Formula  Case  Method  Remark  Electron affinity [eV]
GeSb2Se4  two-dimensional structure, +1% uniaxial strain in its plane, at right angles to a shortest lattice vector  RPBE  doubtful  4.7